Computed values

At the r2SCAN+rVV10 level, Rb₃Te₂S (space group P6̄2m) shows a calculated density of 3.57 g/cm^3, a formation energy ΔEcp relative to the most competing phases of 37 meV atom⁻¹ and a cohesive energy of 2.79 eV per atom.

At the r2SCAN+rVV10 level, Na2TlBi (space group Pmmn) shows a calculated density of 6.93 g/cm^3, a formation energy ΔEcp relative to the most competing phases of -28 meV atom⁻¹ and a cohesive energy of 2.16 eV per atom.

At the DFT (r2SCAN) level, PtSbS (space group P2₁3) shows a calculated density of 9.52 g/cm^3, a formation energy ΔEcp relative to the most competing phases of 29 meV atom⁻¹, a cohesive energy of 4.19 eV per atom and a density of states at the Fermi energy of 0.42 per eV per atom.

According to DFT (r2SCAN), MgBe₂Te₃ (space group Cc) has a calculated density of 4.52 g/cm^3, a formation energy ΔEcp relative to the most competing phases of 45 meV atom⁻¹ and a cohesive energy of 3.31 eV per atom.

At the DFT (r2SCAN) level, BaSi₆N₈ (space group Imm2) shows a calculated density of 3.86 g/cm^3, a formation energy ΔEcp relative to the most competing phases of -12 meV atom⁻¹ and a cohesive energy of 5.88 eV per atom.

At the DFT (PBEsol) level, epsilon-TiO shows a calculated density of 5.27 g/cm^3, a formation energy ΔEcp relative to the most competing phases of -73 meV atom⁻¹ and a density of states at the Fermi energy of 0.11 per eV per atom. Experimentally, TiO (Fm-3m) has a density of 4.92 g/cm³ (crystal contains vacancies, below X-ray density, mass and volume).

According to DFT (r2SCAN), DyCr₂Si₂C (space group P4/mmm) has a calculated density of 6.70 g/cm^3 and a density of states at the Fermi energy of 0.43 per eV per atom.

According to DFT (r2SCAN), TiCrAs (space group P6̄2m) has a calculated density of 6.49 g/cm^3, a formation energy ΔEcp relative to the most competing phases of 80 meV atom⁻¹, a cohesive energy of 4.29 eV per atom and a density of states at the Fermi energy of 0.67 per eV per atom.

According to DFT (r2SCAN), BaGaGe (space group P6₃/mmc) has a calculated density of 5.55 g/cm^3, a formation energy ΔEcp relative to the most competing phases of -6 meV atom⁻¹, a cohesive energy of 3.57 eV per atom and a density of states at the Fermi energy of 0.45 per eV per atom.

At the DFT (r2SCAN) level, Nb₄Fe₄Si₇ (space group I4/mmm) shows a calculated density of 6.63 g/cm^3, a formation energy ΔEcp relative to the most competing phases of -25 meV atom⁻¹, a cohesive energy of 5.67 eV per atom and a density of states at the Fermi energy of 0.50 per eV per atom.

According to r2SCAN+U, CrNb₃O₆ (space group P1) has a calculated density of 6.40 g/cm^3 and a formation energy ΔEcp relative to the most competing phases of 148 meV atom⁻¹.

At the DFT (r2SCAN) level, Pt8In (space group I4/mmm) shows a calculated density of 19.73 g/cm^3, a formation energy ΔEcp relative to the most competing phases of -1 meV atom⁻¹, a cohesive energy of 5.48 eV per atom and a density of states at the Fermi energy of 1.05 per eV per atom.

At the DFT (r2SCAN) level, PdIrO₄ (space group P2/m) shows a calculated density of 9.41 g/cm^3, a formation energy ΔEcp relative to the most competing phases of -20 meV atom⁻¹, a cohesive energy of 4.48 eV per atom and a density of states at the Fermi energy of 0.18 per eV per atom.

At the DFT (r2SCAN) level, Co₃Pd (space group P6₃/mmc) shows a calculated density of 9.89 g/cm^3, a formation energy ΔEcp relative to the most competing phases of 24 meV atom⁻¹, a cohesive energy of 4.56 eV per atom and a density of states at the Fermi energy of 0.44 per eV per atom.

According to r2SCAN+rVV10, FeN (space group F4̄3m) has a calculated density of 5.35 g/cm^3, a formation energy ΔEcp relative to the most competing phases of -118 meV atom⁻¹ and a cohesive energy of 5.05 eV per atom.

According to DFT (r2SCAN), Tb5AsS5 (space group C2/m) has a calculated density of 6.50 g/cm^3, a formation energy ΔEcp relative to the most competing phases of 3 meV atom⁻¹ and a density of states at the Fermi energy of 0.25 per eV per atom.

According to DFT (r2SCAN), Ba₃Pd₇B₂ (space group R3̄m) has a calculated density of 8.70 g/cm^3, a formation energy ΔEcp relative to the most competing phases of 47 meV atom⁻¹, a cohesive energy of 4.47 eV per atom and a density of states at the Fermi energy of 0.26 per eV per atom.

At the DFT (r2SCAN) level, Fe₆Zn (space group R3̄m) shows a calculated density of 7.98 g/cm^3, a formation energy ΔEcp relative to the most competing phases of 21 meV atom⁻¹, a cohesive energy of 4.19 eV per atom and a density of states at the Fermi energy of 0.58 per eV per atom.

At the r2SCAN+rVV10 level, Sb(AsF₆)(OH)Cl₃ (space group Pnma) shows a calculated density of 3.20 g/cm^3, a formation energy ΔEcp relative to the most competing phases of 53 meV atom⁻¹ and a cohesive energy of 3.29 eV per atom.

At the DFT (r2SCAN) level, Fe₂Co (space group I4/mmm) shows a calculated density of 8.20 g/cm^3, a formation energy ΔEcp relative to the most competing phases of -1 meV atom⁻¹, a cohesive energy of 4.85 eV per atom and a density of states at the Fermi energy of 0.31 per eV per atom.

At the r2SCAN+U level, Fe₁₅O₁₆ (space group P1) shows a calculated density of 5.59 g/cm^3 and a formation energy ΔEcp relative to the most competing phases of 36 meV atom⁻¹.

According to r2SCAN+rVV10, MgGeP2 (space group I-42d) has a calculated density of 3.01 g/cm^3, a formation energy ΔEcp relative to the most competing phases of 11 meV atom⁻¹ and a cohesive energy of 3.63 eV per atom. Experiment gives MgGeP2 (sphalerite, F-43m) a density of 2.92 g/cm³ (298 K, X-ray).

At the DFT (r2SCAN) level, CaCoSi₂ (space group Cmcm) shows a calculated density of 3.88 g/cm^3, a formation energy ΔEcp relative to the most competing phases of 68 meV atom⁻¹, a cohesive energy of 4.51 eV per atom and a density of states at the Fermi energy of 0.53 per eV per atom.

At the r2SCAN+rVV10 level, Bi₂InSe₄I (space group Cmcm) shows a calculated density of 6.84 g/cm^3, a formation energy ΔEcp relative to the most competing phases of 8 meV atom⁻¹ and a cohesive energy of 3.03 eV per atom.

According to DFT (r2SCAN), Ca2RuH4 (space group Cmcm) has a calculated density of 3.35 g/cm^3, a formation energy ΔEcp relative to the most competing phases of 48 meV atom⁻¹ and a cohesive energy of 3.39 eV per atom.

At the DFT (r2SCAN) level, In4GeS4 (space group Pa-3) shows a calculated density of 4.71 g/cm^3, a formation energy ΔEcp relative to the most competing phases of -16 meV atom⁻¹ and a cohesive energy of 3.45 eV per atom.

According to DFT (r2SCAN), AlI3 (space group C2/m) has a calculated density of 3.66 g/cm^3, a formation energy ΔEcp relative to the most competing phases of -198 meV atom⁻¹ and a cohesive energy of 2.61 eV per atom. When AlI3 (P21/c) is measured, the density is 3.98 g/cm³ (288 to 298 K) and the cohesive energy is 2.46 eV per atom (heats of formation).

According to DFT (r2SCAN), Mn₂FeGe₃ (space group Cmmm) has a calculated density of 7.14 g/cm^3, a formation energy ΔEcp relative to the most competing phases of 54 meV atom⁻¹, a cohesive energy of 3.87 eV per atom and a density of states at the Fermi energy of 0.38 per eV per atom.

At the r2SCAN+U level, Nd2NiO4 (space group Cmce) shows a calculated density of 7.44 g/cm^3 and a formation energy ΔEcp relative to the most competing phases of 28 meV atom⁻¹.

At the r2SCAN+rVV10 level, C₆H₃O₄N₂Cl (space group P2₁/c) shows a calculated density of 1.78 g/cm^3, a formation energy ΔEcp relative to the most competing phases of 640 meV atom⁻¹ and a cohesive energy of 4.81 eV per atom.

At the DFT (r2SCAN) level, Y₂NpS₃ (space group I4/mmm) shows a calculated density of 6.57 g/cm^3, a formation energy ΔEcp relative to the most competing phases of 1 meV atom⁻¹, a cohesive energy of 5.78 eV per atom and a density of states at the Fermi energy of 0.54 per eV per atom.

At the DFT (r2SCAN) level, Y₂MnCrO₆ (space group P2₁/c) shows a calculated density of 5.71 g/cm^3, a formation energy ΔEcp relative to the most competing phases of 7 meV atom⁻¹ and a cohesive energy of 6.32 eV per atom.